Simulation summary

With GGA-PBEsol, we obtain for Ni substituting for V (site 1 of 4) in ZrTiV2N4 (space group R3m) (8.33% Ni) an a of 3.009 angstrom, a unit-cell edge length c of 58.26 angstrom and a relative change in volume per atom of 0.601 %.
Calculations on AgPd8ZnZr2 (space group #107) (intermediate defect pair) with r2SCAN meta-GGA yield a DOS near EF (about ±0.4 eV) of 0.199 states/eV per atom.
Calculations on the Al3Nb2Ru(10-10) surface (space group #194) (4.5-Å-thick slab) with MACE-MPA-0 (machine-learned potential) yield a surface energy per unit area of 1.8 J/m².
Calculations on C on the N site (site 5 of 8) in Cr2N4NbTi (space group #1) (substituted fraction x = 1/16) with HSE06 hybrid DFT yield a DOS near EF (about ±0.4 eV) of 0.162 states/eV per atom, a spin polarisation in the vicinity of the Fermi level of -1.98 %, a net magnetic moment of the simulation cell (spin only) of 0.115 μB and a maximum local spin moment of 2.480 μB.
With r2SCAN meta-GGA, we obtain for Cl on the O site (next to 2 La and 3 Y) in LaLuO9Y4 (space group #8) (substituted fraction x = 1/27) an a of 13.88 angstrom, a unit-cell parameter b of 3.567 angstrom, a unit-cell edge length c of 8.757 angstrom, an average of the 5 shortest interatomic distances from the doping site of 2.790 angstrom and a relative change in volume per atom of 1.579 %.
Calculations on Ag on the Mg site in CuIn4Mg (space group #140) (substituted fraction x = 1/4) with TM (remark: doubtful) yield a DOS near EF (about ±0.4 eV) of 0.329 states/eV per atom.
Calculations on AlInO8Os2 (space group #2) with SCAN yield a DOS near EF (about ±0.4 eV) of 0.241 states/eV per atom, a spin polarisation in the vicinity of the Fermi level of -0.41 % and a maximum local spin moment of 0.936 μB.
With r²SCAN+SOC, we obtain for the AgAl2Au2Ca(11-20) surface (space group #164) (11.1-Å-thick slab) a work function Φ of 4.3 eV.